DFT results

TlBiS2 (thallium bismuth sulfide) [P6_3/mmc]
functional: DFT-r2SCAN
calculated density: 7.27 g cm⁻³
cohesive energy: 3.06 eV per atom

lithium hafnium nitride (Li3Hf9N11) [P-3m1]
functional: DFT-r2SCAN
calculated density: 11.19 g cm⁻³
decomposition energy ΔEd (compound minus competing phases): 130 meV/atom
cohesive energy: 6.63 eV per atom
DOS(EF): 0.17 per eV per atom